Simulation summary

GaInO4Zn (R3m), As interstitial (As_i) | DD-RSH-CAM (remark: the guest may have taken a host atom's site; this charge state isn't settled) | distance from the As atom to its nearest neighbour, O (charge +5): 1.68 Å
tetragonal BaO3Ti (P4mm), As at the Ba position (As_Ba) | HSE06 (remark: the perfect host is probably unstable at 0 K) | distance from the As atom to its nearest neighbour, O (charge +3): 1.73 Å | displacement of the As atom from the lattice site (charge +3): 1.41 Å | distance from the As atom to its nearest neighbour, O (charge +2): 1.83 Å | displacement of the As atom from the lattice site (charge +2): 1.17 Å | distance from the As atom to its nearest neighbour, O (charge +1): 1.83 Å | displacement of the As atom from the lattice site (charge +1): 0.96 Å
tetragonal GeO2, As at the O position (As_O) | r²SCAN | distance from the As atom to its nearest neighbour, O (charge +5): 1.78 Å | displacement of the As atom from the lattice site (charge +5): 1.31 Å | distance from the As atom to its nearest neighbour, O (charge +3): 1.82 Å | displacement of the As atom from the lattice site (charge +3): 1.14 Å | distance from the As atom to its nearest neighbour, O (charge +1): 1.99 Å | displacement of the As atom from the lattice site (charge +1): 0.70 Å
C-type O3Sc2, As at the O position (As_O) | DD-RSH-CAM | distance from the As atom to its nearest neighbour, O (charge +5): 1.73 Å | displacement of the As atom from the lattice site (charge +5): 1.64 Å | distance from the As atom to its nearest neighbour, O (charge +4): 1.74 Å | displacement of the As atom from the lattice site (charge +4): 1.78 Å | distance from the As atom to its nearest neighbour, O (charge +3): 1.81 Å | displacement of the As atom from the lattice site (charge +3): 1.76 Å